- clean monoclinic ZrO2(001) surface, surface Zr atom (bonded to 6 O, and to O of the adsorbate; 1.1 Å below the adsorbate-free surface's top heavy atom) beside reacted MeOH (split into CH3O (on Zr) and H (on O)), surface concentration Γ = 0.93 nm⁻²: r2SCAN+rVV10 (remark: the surface is metastable, as it has a lower form; other products may be lower) distance from Zr to its nearest bonded O neighbour 2.04 Å, max. Zr-O bond distance 2.44 Å, zirconium–oxygen bond distance to the adsorbate 2.17 Å